r2SCAN+rVV10 gives ZrSn2F8 (C2/m) a n(F 2p) per atom summed over filled states of 5.6 and a centroid of the occupied F 2p PDOS (E_VBM = 0) of -3.89 eV.

r²SCAN gives tetragonal LaIrSn5 (#123) an optical reflectivity R at 450 nm of 61 %, an optical reflectivity R at 550 nm of 62 %, an optical reflectivity R at 633 nm of 59 % and an optical reflectivity R at 650 nm of 60 %.

r²SCAN gives cubic TaNb2W (#216) a volume-specific absorption cross-section σ_abs/V of a small sphere in H₂O (400–700 nm) of 13 μm²/μm³ and a volume-specific absorption cross-section σ_abs/V of a small sphere in H₂O (700–1350 nm) of 5.0 μm²/μm³.

r2SCAN+rVV10 predicts that monoclinic RbHg2Br5 (#11) has a formation energy from the elements of -0.9 eV per atom.